Computed values

We ran PBEsol+D3 on Mg3CdZn2O6 (magnesium cadmium zinc oxide) in Cm, monoclinic (under biaxial strain of +1.2% in the (001) plane) and found that its strain-induced change in total energy is 1.438 meV atom⁻¹ and its half-trace of the in-plane stress tensor (compression negative) is 1.458 GPa.